Simulation summary

## PbCd2S2Se (space group #36)
PET-MAD-S 1.6 (machine-learned potential) results
atomic volume: 28.9 Å³/atom

## B20 PtAl (space group P213)
LDA results
atomic volume: 14.2 Å³/atom

## Hf2GaN (space group #160), under 5 GPa
HSE06 results
atomic volume: 15.1 Å³/atom

## TiTaV2Ge2 (space group #99)
HSE06 results
atomic volume: 14.9 Å³/atom

## SrMg2Bi2 (space group #139), biaxially strained by -2% in the (001) plane
PBEsol results
atomic volume: 29.5 Å³/atom

## Li2H4O2BrI (space group Pmm2), +0.5% uniaxial strain along [001]
SevenNet-0+D3(BJ) (machine-learned potential) results
atomic volume: 13.5 Å³/atom

## Tl4InP3S3 (space group #25)
PBEsol results
atomic volume: 27.5 Å³/atom

## Cs2CdSnCl6 (space group #225)
PBEsol results
atomic volume: 30.8 Å³/atom